{"formula": "H2O adsorbed on the bare (110) facet of Cu", "case": "non-dissociative adsorption, θ = 0.93 nm⁻²", "xc": "r2SCAN+rVV10", "shortest O_ads–Cu_surf bond distance [Å]": 2.12, "largest O-H bond length change upon adsorption [Å]": 0.010}
{"formula": "amorphous Ga-Zn oxide (Ga:Zn = 2:1)", "case": "Ga atom (bonded to 4 O; 2.51 Å from the defect) at an O vacancy holding one H (charge +1; as H on metal; the missing O was bonded to 2 Ga and 1 Zn; nearest metals Ga at 1.8 Å, Zn at 2.0 Å, Ga at 2.5 Å, Zn at 3.1 Å and Ga at 3.3 Å)", "xc": "r²SCAN", "remark": "not checked against measurements; a learned potential made the glass; without the cell's charged background, about 0.2 eV higher per unit of positive charge; with the core hole its sign may differ", "Ga 1s binding energy shift in the initial-state approximation, relative to the Ga mean in the pristine film [eV]": 0.47, "defect-induced initial-state shift in the Ga 1s binding energy of the same atom [eV]": 0.56}
{"formula": "a-InGaZnO (In:Ga:Zn = 1:3:6)", "case": "Zn atom (bonded to 5 O at 1.95 to 2.36 Å), non-defective cell, melt-quench realization 2", "xc": "LAK on r2SCAN geometries", "remark": "such values missed their lab check; a learned potential made the glass", "⁶⁷Zn C_Q [MHz]": 18.9}
{"formula": "reaction Ru(EtCp)2* + H* → Ru(EtCp)* + EtCpH* on Ru(0001) precovered with 10.1 H per nm²", "case": "1.59 nm² cell, EtCpH: 1-ethylcyclopentadiene", "xc": "RPBE//rev-vdW-DF2", "remark": "the search may have missed a lower arrangement of the layer; the path may rise further; only an estimate, as no saddle converged", "E_act vs. separately adsorbed reactants [eV]": 1.25}
{"formula": "A-lanthanum sesquioxide", "case": "Se on the O site, site 1a, local environment La: 6, O: 6, mean bond length at the site 2.94 Å", "xc": "r2SCAN with HSE06 band edges", "remark": "a further charge may be stable", "highest stable defect charge state [e]": 0.00, "lowest stable defect charge state [e]": -1}
{"formula": "K6ZnBi5", "sg": "Pmmn, no. 59", "case": "at the r2SCAN equilibrium geometry, lattice constants ordered a < c < b", "xc": "LAK", "remark": "without dispersion, so weakly bound layers or chains may lie too far apart; its Fermi surface is small, so slight doping could change this greatly", "ρλ along the a axis at constant λ [×10⁻¹⁶ Ω m²]": 54.1, "b-axis ρ₀λ figure of merit in the constant-mean-free-path approximation [×10⁻¹⁶ Ω m²]": 5910, "resistivity–mean free path product for transport along c, constant-λ approximation [×10⁻¹⁶ Ω m²]": 11400, "ρλ (constant λ, from direction-averaged σ) [×10⁻¹⁶ Ω m²]": 160}
{"formula": "gold", "sg": "Fm-3m, no. 225", "case": "Si substituting for Au at an intrinsic stacking fault (ISF) on (111), referenced to the corresponding site in the bulk crystal", "xc": "r2SCAN (VASP)", "remark": "not checked against measurements; a lower structure may be missing", "E_site at d = 1.2 Å from the fault center (hexagonal layer) [eV]": -0.048, "E_seg (cubic stacking, 3.6 Å from the fault midplane) [eV]": -0.029, "E_seg (cubic stacking, 6.0 Å from the fault midplane) [eV]": -0.016, "E_seg (cubic stacking, 10.7 Å from the fault midplane) [eV]": 0.001}
{"formula": "molybdenite (moly disulfide)", "sg": "P63/mmc, no. 194", "case": "Sr on the Mo site, chemical potentials referenced to the elemental phases", "xc": "r2SCAN+rVV10 with HSE06 band edges", "remark": "a lower state may be missing; not checked against measurements", "defect formation energy at mid-gap [eV]": 4.40, "defect charge state q (E_F at midgap) [e]": -1}
{"formula": "cubic gallium monoarsenide", "case": "interstitial Al (Al(i)) diffusion, path: the lowest for long-range travel, charge +1", "xc": "HSE", "remark": "a rival form or path lies close; the same calculation in r2SCAN missed its lab check", "migration volume (positive if pressure raises the barrier) [Å³]": 4.4, "rate of change of the diffusion barrier with equibiaxial tensile strain in the (001) plane [meV/%]": -23, "min. dE_m/dε over orientations (uniaxial stress ∥ [110], tensile ε > 0) [meV/%]": -45, "largest (most positive) strain coefficient of the migration energy among orientations, under uniaxial tension along [110] [meV/%]": 23}
{"formula": "diamond-cubic germanium", "case": "Mn on a lattice site, global-minimum configuration found for each charge state", "xc": "DD-r2SCAN", "acceptor level (0/1-) above E_v [eV]": 0.18, "d(E_T − E_V)/dp, 0/-1 level [meV/GPa]": 7, "pressure derivative of the (0/-1) level depth below the conduction-band minimum [meV/GPa]": 42, "measured": "Ge (Fd-3m): defect level above the valence band 0.16 eV (for Mn, deep acceptor)"}
{"formula": "Hf(C5H5)2Cl2 (solid)", "case": "hypothetical P-1 molecular crystal with 4 formula units in the primitive cell, packing taken from the Zr analog", "xc": "rev-vdW-DF2", "mean Hf-Cl bond length [Å]": 2.429, "mean Hf-C bond length [Å]": 2.495, "shortest intermolecular d(Cl···H) [Å]": 2.62, "shortest intermolecular C···C distance [Å]": 3.22, "shortest intermolecular H···H distance [Å]": 2.13}
{"formula": "ZrSiO4", "sg": "I41/amd", "case": "vacancy of O next to a vacancy of Si, in its lowest form at each charge", "xc": "HSE", "remark": "the supercell may bias an open shell's anisotropy; not checked against measurements", "shift of the defect formation energy on -1.5% hydrostatic volume change, q = -3, Fermi level pinned at the valence band maximum [meV]": 177, "shift of the defect formation energy on +1.5% hydrostatic volume change, q = -3, Fermi level pinned at the valence band maximum [meV]": -214, "ΔE_form (-2% biaxial strain, (001) plane, q = -3, E_F at VBM) [meV]": 131, "ΔE_form (+2% biaxial strain, (001) plane, q = -3, E_F at VBM) [meV]": -282, "change in defect formation energy at -1% strain under uniaxial stress along [100] for charge state -3, most favorable orientation, Fermi level at the VBM [meV]": 33, "change in defect formation energy at +1% strain under uniaxial stress along [100] for charge state -3, most favorable orientation, Fermi level at the VBM [meV]": -65}
{"formula": "quartz (silicon(IV) oxide)", "sg": "P3221, no. 154", "case": "defect pair of F on the O site and a H interstitial, charge +1, spin 1/2, about C1 symmetry, nucleus: Si with 3 O at 1.57 to 1.59 Å and 1 F at 1.79 Å, 1.98 Å from the atom with the most spin", "xc": "HSE", "remark": "this charge is never the stable one; the isotropic part lacks core polarization", "isotropic part of the ²⁹Si hyperfine tensor [MHz]": 22.8, "²⁹Si anisotropic HFCC A_aniso (A∥ = A_iso + 2A_aniso) [MHz]": -3.01}
{"formula": "zincblende indium monophosphide", "sg": "F-43m, no. 216", "case": "Mo on the In site, defect density 1e20 cm-3, +1 charge state, 2 unpaired spins, electron-phonon scattering not included", "xc": "r2SCAN + T-matrix and Boltzmann transport", "remark": "this method missed its lab check on dopants that give free carriers; the defect's scattering is probably a little low; leaves out scattering by the defect's spin or reorientation", "κ_L (300 K, defect IFC perturbation only) [W/m·K]": 38.2}
{"formula": "cobalt disilicide", "sg": "Fm-3m, no. 225", "case": "freestanding 1.84 nm (111) film, 18-atomic-layer slab, both surfaces Si-terminated, unrelaxed spacing of 0.77 Å to the subsurface Co layer, T = 300 K, transport along [1-21]", "xc": "PBEsol on rescaled r2SCAN geometries", "remark": "not checked against measurements", "ballistic electrical conductance per unit width with a rigid -0.2 eV shift of the Fermi level [G₀/nm]": 19.3, "ballistic electrical conductance per unit width with a rigid -0.1 eV shift of the Fermi level [G₀/nm]": 19.7, "ballistic electrical conductance per unit width with a rigid +0.1 eV shift of the Fermi level [G₀/nm]": 17.9, "ballistic electrical conductance per unit width with a rigid +0.2 eV shift of the Fermi level [G₀/nm]": 15.0}
{"formula": "MoO(OH)Cl2 adsorbed on the (110) facet of Mo5Si3 with Si as the terminating layer", "xc": "optB88-vdW//rev-vdW-DF2", "remark": "the same calculation in rev-vdW-DF2 missed its lab check; a bond is so stretched that an adsorbate may be little more than its pieces; some starts fell apart, so it may be short-lived", "energy of formation from Mo(s), HCl(g), H2O(g) and H2(g) [eV]": -4.10}
{"formula": "gaseous c-C4H2F4", "case": "name: 3,3,4,4-tetrafluorocyclobutene", "xc": "binary-encounter-Bethe (BEB) theory on Hartree-Fock orbitals with an ωB97M-V threshold", "remark": "not checked against measurements", "σ_ion (total, electron impact, 100 eV) [Å²]": 10.0, "σ_ion (total, electron impact, 200 eV) [Å²]": 9.05, "σ_ion (total, electron impact, 500 eV) [Å²]": 5.90, "σ_ion (total, electron impact, 1000 eV) [Å²]": 3.74}
{"formula": "Σ5 (110)/(7-10)[001] asymmetric tilt grain boundary in fcc Rh", "xc": "r2SCAN + Landauer transport", "remark": "this method missed its lab check; may not be converged", "Sharvin-corrected specific resistance [fΩ m²]": 0.463, "mean electron reflectivity seen from the (110) grain [%]": 51.5, "mean electron reflectivity seen from the (7-10) grain [%]": 52.7, "Landauer conductance per unit area [×10¹⁵ S/m²]": 1.126}
{"formula": "bare W(110)", "case": "reaction MoCp2H2 → MoH(C5H5)2* + H* (MoCp2H2 = bis(cyclopentadienyl)dihydridomolybdenum), 1.13 nm² cell", "xc": "rev-vdW-DF2//r2SCAN+rVV10", "remark": "r2SCAN+rVV10 missed its lab check on barriers; the adsorbed molecule has a nearly broken bond", "transition-state energy relative to the adsorbed state [eV]": 0.38}
{"formula": "a-InGaZnO (In:Ga:Zn = 2:1:1)", "case": "In atom (bonded to 6 O; 3.80 Å from the defect) at interstitial H (charge +1; as a hydroxyl; nearest metals Zn at 2.5 Å, In at 2.7 Å, In at 2.8 Å, In at 3.2 Å and In at 3.2 Å)", "xc": "r²SCAN", "remark": "such values missed their lab check, which had only other elements; a learned potential made the glass", "indium-115 quadrupolar coupling C_Q [MHz]": -240, "η (EFG)": 0.41}
{"formula": "gas-phase reaction Zr(OMe)3(OtBu) → Zr(OH)(OMe)3 + Me2C=CH2", "xc": "PBE0-D3(BJ)", "remark": "not checked against measurements", "H_TS − H_reactants at 298 K, single step [kJ/mol]": 246.4, "S_TS − S_reactants at 298 K and 1 bar, single step [J/(mol K)]": 4}
{"formula": "bare TiN(100)", "case": "bis(ethylbenzene)molybdenum adsorbed on a full inhibitor layer of ethanol (bound by EtOH → C2H5O* + ½ H2; 6.7 per nm²), 1.78 nm² cell, gas at 10 Pa", "xc": "transition-state theory on optB88-vdW//r2SCAN+rVV10", "remark": "not checked against measurements; its electronic state is in doubt; with estimated vibrations", "log10(equilibrium coverage) of the molecularly adsorbed species at 250 °C, as a fraction of sites and with reactions neglected": -6.8}
{"formula": "In-Zn-O in the amorphous phase (In:Zn at. ratio 1:2)", "case": "O atom (bonded to 2 In and 2 Zn; 3.66 Å from the defect) at interstitial H (charge +1; as a hydroxyl; nearest metals Zn at 2.5 Å, Zn at 2.5 Å, In at 2.7 Å, In at 2.9 Å and Zn at 3.1 Å)", "xc": "LAK on r2SCAN geometries", "remark": "such values missed their lab check; a learned potential made the glass; includes a lasting rearrangement of the glass; the sign means little, as η is near 1", "¹⁷O quadrupole coupling constant (C_Q) [MHz]": -1.76}
{"formula": "gaseous MoCl4(AsH3)", "case": "name: (arsine)tetrachloromolybdenum", "xc": "ωB97M-V//ωB97X-D3(BJ)", "remark": "not checked against measurements", "adiabatic ionization potential [eV]": 8.61}